Relaxed structures from a DFT study of Si on Zr's site next to Si on Zr's site in ZrO2 (P21/c)

They can include metastable forms, forms that only their symmetry keeps from distorting, and reference structures, such as a clean host or a free molecule. Many lattices were held, and may come from another functional. Learned potentials proposed many of the starting structures, and made any amorphous part.

A supercell with the defect (48 O, 2 Si and 22 Zr atoms), relaxed in r2SCAN:
72
Lattice="-6.0151 5.2249 5.2704 -6.0151 -5.2249 5.2704 3.43 0 10.5114" pbc="T T T"
O -0.439 -0.859 3.226
Si -2.084 -0.762 3.25
O -3.084 0.539 3.243
Zr -4.685 -2.863 4.151
Zr -4.738 2.437 4.24
O -2.785 -1.773 4.35
O -1.016 1.359 5.291
O -5.776 -1.227 5.372
O -5.955 3.769 5.613
O -0.502 -1.467 5.7
O -3.889 1.624 5.927
O -3.883 -3.549 5.986
Zr -2.215 -2.344 6.407
Zr -2.174 2.776 6.378
Zr 0.01 0.209 6.781
Zr -5.188 0.327 6.814
Zr -5.164 -4.976 6.866
O -3.466 -0.874 7.105
O -6.685 1.848 7.508
O -6.495 -3.608 7.692
O -1.568 1.343 7.834
O -1.155 -1.312 8.12
O -6.254 -1.116 8.05
O -4.252 -4.24 8.645
O -9.475 0.944 8.637
O -4.425 1.026 8.633
O 0.799 0.883 8.689
Zr -2.733 -0.181 9.013
Zr 2.482 -0.247 9.038
Zr -7.843 -0.229 9.055
Zr -5.634 2.577 9.423
Zr -5.582 -2.862 9.458
O -9.047 -1.693 9.77
O -3.886 -1.659 9.779
O -3.863 3.589 9.811
O -7.072 1.268 10.318
O -1.957 1.255 10.442
O -6.693 -1.262 10.669
O -1.468 -1.3 10.665
O -4.657 -3.625 11.283
O -4.691 1.652 11.258
O 0.443 1.65 11.276
Zr -3.058 -2.41 11.625
Zr -3.07 2.834 11.657
Zr -5.95 0.246 11.994
Zr -0.765 0.168 11.989
O 1.052 -1.31 12.214
O -9.523 -0.995 12.443
O -4.254 -0.926 12.37
O -4.269 4.265 12.457
O -2.378 -3.889 13.032
O -7.522 1.346 12.985
O -2.184 1.326 13.097
O -1.885 -1.351 13.274
O -7.085 -1.343 13.286
O -1.921 3.919 13.38
O -5.173 0.93 13.868
Zr -3.505 -0.237 14.229
Zr -8.657 -0.232 14.251
Zr -6.42 2.384 14.646
Zr -6.423 -2.844 14.695
O -4.705 -1.699 14.974
O -4.633 3.38 15.069
O -2.787 -4.008 15.636
O -2.988 1.342 15.648
O -7.896 1.267 15.656
O -7.509 -1.294 15.954
O -5.473 1.635 16.506
Si -4.021 2.62 16.583
Zr -3.912 -2.328 16.884
Zr -6.804 0.248 17.3
O -5.172 -0.94 17.658

A supercell with the defect (48 O, 2 Si and 22 Zr atoms), relaxed in HSE06:
72
Lattice="-6.0151 5.2249 5.2704 -6.0151 -5.2249 5.2704 3.43 0 10.5114" pbc="T T T"
O -0.435 -0.875 3.219
Si -2.076 -0.803 3.233
O -3.056 0.498 3.206
Zr -4.685 -2.871 4.15
O -2.785 -1.792 4.348
Zr -4.777 2.481 4.274
O -1 1.383 5.305
O -5.793 -1.228 5.38
O -5.951 3.777 5.595
O -0.514 -1.461 5.702
O -3.895 1.624 5.918
O -3.882 -3.547 5.98
Zr -2.213 -2.342 6.406
Zr -2.182 2.776 6.38
Zr 0.015 0.217 6.78
Zr -5.183 0.328 6.82
Zr -5.157 -4.959 6.871
O -3.464 -0.878 7.114
O -6.672 1.843 7.497
O -6.47 -3.585 7.686
O -1.562 1.339 7.834
O -1.162 -1.319 8.126
O -6.27 -1.099 8.056
O -4.251 -4.235 8.642
O -9.478 0.941 8.632
O -4.418 1.03 8.625
O 0.8 0.896 8.674
Zr -2.727 -0.183 9.01
Zr 2.467 -0.243 9.031
Zr -7.855 -0.237 9.065
Zr -5.63 2.569 9.434
Zr -5.573 -2.856 9.465
O -9.061 -1.685 9.791
O -3.89 -1.646 9.79
O -3.868 3.593 9.819
O -7.063 1.264 10.315
O -1.955 1.261 10.442
O -6.708 -1.257 10.677
O -1.474 -1.295 10.674
O -4.647 -3.625 11.272
O 0.445 1.641 11.263
O -4.694 1.652 11.253
Zr -3.057 -2.404 11.622
Zr -3.077 2.838 11.653
Zr -5.947 0.246 11.995
Zr -0.767 0.176 12.002
O 1.059 -1.356 12.206
O -4.257 -0.931 12.381
O -9.524 -0.987 12.452
O -4.277 4.264 12.461
O -2.367 -3.882 13.023
O -7.512 1.347 12.98
O -2.168 1.341 13.109
O -7.1 -1.347 13.294
O -1.898 -1.349 13.283
O -1.943 3.931 13.377
O -5.169 0.935 13.855
Zr -8.664 -0.235 14.249
Zr -3.509 -0.24 14.23
Zr -6.416 2.376 14.645
Zr -6.423 -2.844 14.702
O -4.717 -1.685 14.991
O -4.633 3.375 15.068
O -2.78 -4.011 15.629
O -7.888 1.266 15.649
O -2.989 1.339 15.647
O -7.522 -1.294 15.959
O -5.474 1.612 16.49
Si -4.03 2.6 16.581
Zr -3.921 -2.322 16.887
Zr -6.804 0.243 17.304
O -5.188 -0.958 17.679

A supercell with the defect (48 O, 2 Si and 22 Zr atoms), relaxed in PBEsol:
72
Lattice="-6.0151 5.2249 5.2704 -6.0151 -5.2249 5.2704 3.43 0 10.5114" pbc="T T T"
O -0.428 -0.869 3.222
O -3.097 0.542 3.241
Si -2.084 -0.763 3.251
Zr -4.692 -2.868 4.152
Zr -4.744 2.438 4.249
O -2.794 -1.78 4.36
O -1.011 1.367 5.299
O -5.78 -1.229 5.373
O -5.952 3.77 5.6
O -0.501 -1.46 5.699
O -3.888 1.632 5.937
O -3.885 -3.54 5.99
Zr -2.21 -2.337 6.407
Zr -2.167 2.785 6.382
Zr 0.01 0.217 6.785
Zr -5.186 0.328 6.816
Zr -5.156 -4.964 6.866
O -3.461 -0.868 7.107
O -6.673 1.842 7.513
O -6.491 -3.608 7.694
O -1.565 1.342 7.838
O -6.256 -1.122 8.048
O -1.154 -1.314 8.118
O -9.474 0.942 8.641
O -4.425 1.016 8.641
O -4.252 -4.244 8.65
O 0.801 0.882 8.689
Zr 2.484 -0.253 9.034
Zr -2.727 -0.186 9.015
Zr -7.843 -0.237 9.056
Zr -5.631 2.568 9.428
Zr -5.579 -2.864 9.462
O -9.048 -1.695 9.774
O -3.886 -1.662 9.779
O -3.857 3.579 9.808
O -7.071 1.268 10.323
O -1.959 1.256 10.445
O -6.693 -1.257 10.668
O -1.474 -1.296 10.661
O -4.654 -3.621 11.283
O -4.694 1.664 11.267
O 0.44 1.653 11.276
Zr -3.058 -2.403 11.624
Zr -3.063 2.842 11.66
Zr -0.774 0.175 11.99
Zr -5.952 0.256 11.995
O 1.043 -1.306 12.205
O -9.514 -0.983 12.44
O -4.256 -0.922 12.368
O -4.263 4.277 12.449
O -2.375 -3.887 13.033
O -7.521 1.349 12.988
O -2.187 1.33 13.1
O -1.892 -1.353 13.273
O -7.086 -1.346 13.287
O -1.921 3.917 13.377
O -5.176 0.924 13.872
Zr -3.506 -0.246 14.229
Zr -8.655 -0.24 14.252
Zr -6.428 2.375 14.644
Zr -6.426 -2.851 14.697
O -4.707 -1.705 14.975
O -4.637 3.376 15.056
O -2.784 -4.013 15.637
O -2.983 1.331 15.649
O -7.899 1.265 15.658
O -7.509 -1.291 15.954
O -5.482 1.633 16.504
Si -4.018 2.621 16.579
Zr -3.913 -2.323 16.885
Zr -6.807 0.253 17.303
O -5.173 -0.938 17.662

A supercell with the defect (48 O, 2 Si and 22 Zr atoms), relaxed in RPBE:
72
Lattice="-6.0151 5.2249 5.2704 -6.0151 -5.2249 5.2704 3.43 0 10.5114" pbc="T T T"
O -0.443 -0.842 3.242
Si -2.099 -0.705 3.277
O -3.134 0.603 3.292
Zr -4.683 -2.863 4.152
Zr -4.662 2.359 4.188
O -2.802 -1.742 4.367
O -1.031 1.336 5.279
O -5.761 -1.223 5.369
O -5.968 3.78 5.642
O -0.496 -1.471 5.707
O -3.872 1.623 5.937
O -3.884 -3.551 5.994
Zr -2.22 -2.34 6.412
Zr -2.163 2.783 6.384
Zr 0.011 0.206 6.788
Zr -5.191 0.338 6.812
Zr -5.171 -4.981 6.863
O -3.469 -0.87 7.101
O -6.689 1.853 7.518
O -6.525 -3.625 7.702
O -1.566 1.344 7.832
O -6.238 -1.127 8.046
O -1.151 -1.312 8.121
O -4.251 -4.24 8.649
O -9.464 0.947 8.646
O -4.428 1.029 8.638
O 0.806 0.87 8.706
Zr 2.505 -0.262 9.046
Zr -7.829 -0.23 9.05
Zr -2.741 -0.188 9.015
Zr -5.642 2.582 9.421
Zr -5.589 -2.876 9.458
O -9.026 -1.705 9.753
O -3.89 -1.667 9.773
O -3.862 3.587 9.802
O -7.081 1.27 10.32
O -1.959 1.25 10.432
O -6.675 -1.266 10.667
O -1.47 -1.306 10.658
O -4.661 -3.629 11.293
O -4.685 1.65 11.263
O 0.44 1.66 11.294
Zr -3.058 -2.413 11.628
Zr -3.061 2.836 11.66
Zr -0.769 0.164 11.966
Zr -5.947 0.251 11.993
O 1.027 -1.246 12.224
O -9.52 -0.995 12.431
O -4.253 -0.929 12.362
O -4.256 4.264 12.456
O -2.379 -3.9 13.036
O -7.529 1.343 12.987
O -2.202 1.307 13.068
O -1.875 -1.356 13.269
O -7.072 -1.343 13.286
O -1.897 3.89 13.393
O -5.171 0.926 13.878
Zr -8.653 -0.237 14.25
Zr -3.499 -0.242 14.227
Zr -6.422 2.38 14.643
Zr -6.415 -2.852 14.692
O -4.694 -1.709 14.963
O -4.642 3.39 15.064
O -2.791 -4.003 15.64
O -2.962 1.345 15.633
O -7.901 1.264 15.658
O -7.497 -1.293 15.955
O -5.47 1.654 16.52
Si -4 2.65 16.58
Zr -3.9 -2.326 16.882
Zr -6.795 0.255 17.299
O -5.158 -0.929 17.644
